Computed values

Task: estimate the r2SCAN meta-GGA result for tetragonal intermetallic Mg$_6$AlSn (P4/mmm).
Answer: R at λ = 450 nm 80 %, R at λ = 550 nm 77 %, R at λ = 633 nm 76 % and R at λ = 650 nm 75 %

Task: estimate the r2SCAN meta-GGA result for orthorhombic Sr$_2$NiAgAs$_4$ (strontium nickel silver arsenide) (Amm2).
Answer: R at λ = 450 nm 37 %, R at λ = 550 nm 41 %, R at λ = 633 nm 47 % and R at λ = 650 nm 49 %

Task: estimate the r2SCAN meta-GGA result for Mg3Zn13 (Amm2).
Answer: R at λ = 450 nm 83 %, R at λ = 550 nm 86 %, R at λ = 633 nm 91 % and R at λ = 650 nm 91 %

Task: estimate the r2SCAN meta-GGA result for monoclinic intermetallic MgGa$_2$Al$_3$ (C2/m).
Answer: R at λ = 450 nm 88 %, R at λ = 550 nm 88 %, R at λ = 633 nm 88 % and R at λ = 650 nm 88 %

Task: estimate the r2SCAN meta-GGA result for PuMo2Si2C (P4/mmm).
Answer: R at λ = 450 nm 49 %, R at λ = 550 nm 50 %, R at λ = 633 nm 52 % and R at λ = 650 nm 52 %

Task: estimate the r2SCAN meta-GGA result for orthorhombic intermetallic YPdAl (Pbcm).
Answer: R at λ = 450 nm 41 %, R at λ = 550 nm 55 %, R at λ = 633 nm 60 % and R at λ = 650 nm 60 %

Q: What does r2SCAN meta-GGA give for TiRhIn (P4/mmm)?
A: The R at λ = 450 nm is 50 %, the R at λ = 550 nm is 48 %, the R at λ = 633 nm is 51 % and the R at λ = 650 nm is 51 %.

Q: What does r2SCAN meta-GGA give for tetragonal intermetallic Mg$_2$RhPd$_2$Zn$_5$ (P4/mbm)?
A: The R at λ = 450 nm is 57 %, the R at λ = 550 nm is 57 %, the R at λ = 633 nm is 54 % and the R at λ = 650 nm is 52 %.

Task: estimate the r2SCAN meta-GGA result for ScPtCu2 (Pmmn).
Answer: R at λ = 450 nm 52 %, R at λ = 550 nm 47 %, R at λ = 633 nm 46 % and R at λ = 650 nm 45 %

Task: estimate the r2SCAN meta-GGA result for Heusler Rh$_2$MnSn.
Answer: R at λ = 450 nm 38 %, R at λ = 550 nm 44 %, R at λ = 633 nm 46 % and R at λ = 650 nm 46 %

Task: estimate the r2SCAN meta-GGA result for rhombohedral LaCoSi$_2$ (lanthanum cobalt silicide) (R$\bar{3}$m).
Answer: R at λ = 450 nm 42 %, R at λ = 550 nm 45 %, R at λ = 633 nm 39 % and R at λ = 650 nm 39 %

Task: estimate the r2SCAN meta-GGA result for rhombohedral intermetallic Sr$_3$Pd$_7$Zn$_2$ (R$\bar{3}$m).
Answer: R at λ = 450 nm 52 %, R at λ = 550 nm 56 %, R at λ = 633 nm 59 % and R at λ = 650 nm 58 %

Q: What does r2SCAN+rVV10 give for monoclinic intermetallic PdPt$_2$Bi$_4$ (C2/m)?
A: The R at λ = 450 nm is 57 %, the R at λ = 550 nm is 66 %, the R at λ = 633 nm is 68 % and the R at λ = 650 nm is 69 %.

Task: estimate the r2SCAN meta-GGA result for tetragonal intermetallic RaHg$_4$ (I4/mmm).
Answer: R at λ = 450 nm 55 %, R at λ = 550 nm 62 %, R at λ = 633 nm 64 % and R at λ = 650 nm 63 %

Q: What does r2SCAN meta-GGA give for hexagonal intermetallic Pd$_3$Zn (P6$_3$/mmc)?
A: The R at λ = 450 nm is 55 %, the R at λ = 550 nm is 57 %, the R at λ = 633 nm is 60 % and the R at λ = 650 nm is 61 %.

Task: estimate the r2SCAN meta-GGA result for Sr4Pd5ZnP6 (Immm).
Answer: R at λ = 450 nm 39 %, R at λ = 550 nm 38 %, R at λ = 633 nm 40 % and R at λ = 650 nm 40 %

Q: What does r2SCAN meta-GGA give for cubic Ho$_3$InN (holmium indium nitride) (Pm$\bar{3}$m)?
A: The R at λ = 450 nm is 48 %, the R at λ = 550 nm is 56 %, the R at λ = 633 nm is 56 % and the R at λ = 650 nm is 56 %.

Task: estimate the r2SCAN meta-GGA result for tetragonal intermetallic Mg$_4$Ir$_3$Cu (I4/mmm).
Answer: R at λ = 450 nm 56 %, R at λ = 550 nm 63 %, R at λ = 633 nm 66 % and R at λ = 650 nm 68 %

Q: What does r2SCAN meta-GGA give for monoclinic intermetallic Hf$_2$PtAu$_6$ (C2/m)?
A: The R at λ = 450 nm is 49 %, the R at λ = 550 nm is 50 %, the R at λ = 633 nm is 52 % and the R at λ = 650 nm is 52 %.

Q: What does r2SCAN meta-GGA give for Mn2Fe3Ge (I41/amd)?
A: The R at λ = 450 nm is 56 %, the R at λ = 550 nm is 60 %, the R at λ = 633 nm is 62 % and the R at λ = 650 nm is 62 %.

Q: What does r2SCAN meta-GGA give for orthorhombic intermetallic YFeIr (Imma)?
A: The R at λ = 450 nm is 55 %, the R at λ = 550 nm is 53 %, the R at λ = 633 nm is 54 % and the R at λ = 650 nm is 54 %.

Task: estimate the r2SCAN meta-GGA result for orthorhombic HoRhSi (holmium rhodium silicide) (Pnma).
Answer: R at λ = 450 nm 44 %, R at λ = 550 nm 47 %, R at λ = 633 nm 42 % and R at λ = 650 nm 42 %

Task: estimate the r2SCAN meta-GGA result for LaPdGa3 (Cmcm).
Answer: R at λ = 450 nm 47 %, R at λ = 550 nm 50 %, R at λ = 633 nm 53 % and R at λ = 650 nm 54 %

Q: What does r2SCAN meta-GGA give for tetragonal intermetallic MgIn$_6$Ga (P4/mmm)?
A: The R at λ = 450 nm is 91 %, the R at λ = 550 nm is 90 %, the R at λ = 633 nm is 90 % and the R at λ = 650 nm is 90 %.